Computed values

DFT-r2SCAN predicts that monoclinic NiY4Sb (P21/m, monoclinic) has a worst-axis ρ0λ of 45.0 ×10⁻¹⁶ Ω m² and a transport spin polarization of 20 %.
DFT-r2SCAN gives monoclinic NpSrRb2O4 (P2/m, monoclinic) a net magnetic moment μ of 0.38 μB/atom.